Hf(N(CH3)2)Cp adsorbed on Si-terminated HfSi(210) (axes b < c < a) was studied in rev-vdW-DF2, where its shortest bond from adsorbate Hf to surface Si equals 2.58 Å, its shortest bond from adsorbate Hf to surface Hf equals 3.10 Å, its shortest bond from adsorbate N to surface Hf equals 2.33 Å, its Hf-N bond length within the adsorbate equals 2.22 Å, its C-N bond length within the adsorbate equals 1.48 Å and its longest Hf-C bond length within the adsorbate equals 2.52 Å.